Simulation summary

With ωB97M-V/C-PCM//B3LYP-D4, we obtain for the aqueous cleavage of the Si-O bond of Si(OH)F2-OSiH3 (a cluster model of SiO2) by H2F3⁻ (3 further explicit waters, etchant at 1 mol/L, associative path) (remark: this method missed its lab check) a Gibbs energy of the reactant complex relative to the separated reactants (25 °C) of 28.0 kJ/mol, a Gibbs energy of the first transition state relative to the separated reactants (Si-F forms and 2 H transfers, 25 °C) of 31.7 kJ/mol, a Gibbs energy of the first intermediate relative to the separated reactants (adduct, 25 °C) of 12.0 kJ/mol, a Gibbs energy of the second transition state relative to the separated reactants (H transfer, 25 °C) of 15.4 kJ/mol, a Gibbs energy of the second intermediate relative to the separated reactants (adduct, 25 °C) of 10.6 kJ/mol and a Gibbs energy of the third transition state relative to the separated reactants (Si-F forms and H transfer, 25 °C) of 25.5 kJ/mol.
With r2SCAN+rVV10, we obtain for the reaction H* + H* → H2(g) (recombinative desorption) at two top atoms that surface each other across a trough (Ge-H and Sn-H) on hydrogen-terminated Ge(110) surface (1.36 nm² supercell) a zero-point correction to the activation barrier of -0.06 eV and a zero-point correction to the reaction energy (to the separated products) of -0.12 eV.
With rev-vdW-DF2, we obtain for surface-bound SiI$_{3}$OH on silicon-terminated Mo$_{3}$Si(110) a zero-point energy change on adsorption of 0 eV, a net Bader charge on the adsorbate of -0.56 e, a work function change on adsorption (one adsorbate per 1.35 nm²) of -0.07 eV and a highest harmonic wavenumber of the adsorbate of 3684 cm-1.
Calculations on the reaction Si-H + NH3 → Si-NH2 + H2 of one molecule with one Si-H bond in amorphous Si$_{46}$N$_{32}$C$_{26}$H$_{28}$ (SiCN:H, [H] = 21 at.%) (for a representative 1.47 Å bond between the Si under attack (bound to 1 H, 2 N, 1 C) and the leaving-group H (bound to 1 Si)) with rev-vdW-DF2 on r2SCAN+rVV10 geometries (remark: not checked against measurements; the glass is a bond-switching model; this glass's gap and easiest reactions may be those of defects) yield an energy of the molecule beside the bond before it reacts (relative to the free gas and the empty glass) of 0.41 eV.